LDA run on PdNiGe (P4/nmm) finished: density of states within about 0.2 eV of the Fermi energy = 0.158 states/eV per atom
LDA run on SiN2 (Pa-3), under uniaxial strain of +2.4% in the [001] direction finished: computed minimum direct band gap = 5.536 eV
r²SCAN run on Nb4Co5Ni3 (Pm) finished: atomic volume = 12.5 Å³ per atom
SOGGA run on Zr4FeN2 (Cmcm), FM ordering finished: magnetic moment = 0.02 μB/atom
BEEF-vdW run on RhIn2 (Pnma) finished: computed VBM–CBM gap = 0.00 eV
r²SCAN run on Ga2B2N3P (R3m) finished: atomic volume = 10.2 Å³ per atom
PET-OMat-S (machine-learned potential) run on TiCoFe4 (F-43m) finished: formation energy from the elements = -0.10 eV/atom
rVV10 run on C10H12N2 (P21/c), at 1 gigapascals finished: CBM effective mass = 1.32 mₑ
PBEsol run on alpha-TeVO4 finished: magnetic moment = 0.17 μB/atom
r2SCAN+SOC run on Y7LuC3N (R3m), at 1.5 gigapascals finished: density of states within about 0.4 eV of the Fermi energy = 0.664 states/eV per atom
SevenNet-l3i5 (machine-learned potential) run on Ca3Ta2O3Se4 (P63) finished: Hill-averaged shear modulus G_H = 17.31 GPa, aggregate Young's modulus Y (VRH) = 46.48 GPa, elastic modulus C11 = 69.34 GPa, elastic modulus C12 = 39.15 GPa, elastic modulus C13 = 37.21 GPa, elastic modulus C33 = 78.38 GPa
HSE06 run on Cd3Hg2SSe4 (R3m), +2% uniaxial strain along [0001] finished: computed minimum direct band gap = 0.535 eV
r²SCAN run on V2Fe (P-3m1), on the lattice of V2Ru (remark: doubtful) finished: density of states within about 0.2 eV of the Fermi energy = 1.161 states/eV per atom, Fermi velocity averaged over the Fermi surface = 2.507 10⁵ m/s, spin polarisation in the vicinity of the Fermi level = 55.64 %, maximum local spin moment = 2.340 μ_B
r²SCAN run on V2FeIr3 (Cmmm) (remark: doubtful) finished: density of states within about 0.2 eV of the Fermi energy = 0.601 states/eV per atom, spin polarisation in the vicinity of the Fermi level = -35.60 %, Hill-averaged shear modulus G_H = 143.5 GPa, aggregate Young's modulus Y (VRH) = 363.9 GPa, maximum local spin moment = 2.844 μ_B, polycrystalline Poisson's ratio ν (Hill average) = 0.268
PBEsol run on Co3In2 (P-3m1) finished: transverse elastic wave velocity in the polycrystal = 1.921 km/s, θ_D^el = 260.5 K
r2SCAN+rVV10 run on Cu4P2O9 (Pnma) finished: magnetic moment = 0.27 μB/atom
HSE06 run on Pb7Se3Te4 (R-3m), -1.6% uniaxial strain along [0001] finished: computed VBM–CBM gap = 0.93 eV
r²SCAN run on Ga4AlBN6 (R3) finished: atomic volume = 10.2 Å³ per atom
r2SCAN+D3(BJ) run on Si2H8NO2P (P21/c) (remark: doubtful: it relaxed to a cell whose proportions differ from the given one's by over 8%) finished: CBM effective mass = 1.43 mₑ
r²SCAN run on ordered Sc0.6In0.4N (Immm) finished: atomic volume = 11.9 Å³ per atom
HSE06 run on PtNi5Si6 (Pmm2) finished: atomic volume = 11.9 Å³ per atom
WC run on CaLaPt2Ni6B2 (P6/mmm), -2% biaxial strain parallel to (0001) finished: density of states within about 0.4 eV of the Fermi energy = 0.433 states/eV per atom, strain energy = 11.44 meV atom⁻¹, mean biaxial stress (tension positive) = -6.869 GPa
PBEsol+DMFT run on Hf2CoPd3Ge3 (Amm2), on the lattice of Ti2CoPd3Ge3 finished: maximum dynamically screened moment of a d shell in the paramagnetic state = 0.523 μ_B, maximum equal-time d-shell moment = 1.455 μ_B, quasi-particle mass in units of the bare band mass = 1.357
SevenNet-0 (machine-learned potential) run on SrZrNi2Sb2 (R3m) finished: lowest optical-branch frequency at the BZ center (negative for an imaginary mode) = 66.29 cm⁻¹